{"formula": "Zr4PdAg", "sg": "P4/mmm", "xc": "SevenNet-l3i5 (machine-learned potential)", "bulk modulus [GPa]": 104}